First-principles data

[PBEsol+D3] CsAuF6 (11-20) surface (space group R-3m), 4.0 Å film: surface energy = 0.23 J/m^2